bimolecular gas-phase exchange Hf(CH3O)2(CH3)2 + Al(CH3)3 → Hf(CH3O)(CH3)3 + Al(CH3O)(CH3)2 by ωB97X-D3(BJ) -> Hf-C distance (new bond, first product) 2.23 Å, Mayer bond order (MBO) of the newly formed Hf–C bond in the first product 0.98, Hirshfeld charge q(Hf) in the first product 0.80 e, new Al–O bond length in the second product 1.70 Å, Mayer bond order of the second product's new aluminum–oxygen bond 1.14, charge on the aluminum centre in the second product by Hirshfeld partitioning 0.62 e
transition state of the gas-phase reaction Hf(CH3O)(MeCp)2(CH3) + Si(NH2)4 → Hf(CH3O)(MeCp)(CH3)(NH2) + Si(NH2)3(cyclo[C(CH3)CHCHCHCH]), singlet path; second reactant: a molecular model of an amino group; surface modeled: silicon nitride by ωB97X-D3(BJ) (remark: another of the model's groups binds in the highest saddle, which may lie too low) -> breaking Hf–C bond length 3.09 Å, order of the breaking hafnium-carbon bond from Mayer analysis 0.21, breaking Si–N bond length 1.80 Å, order of the breaking silicon-nitrogen bond from Mayer analysis 0.94, bond-forming Hf···N distance 2.32 Å, BO_Mayer(Hf–N) of the forming bond 0.55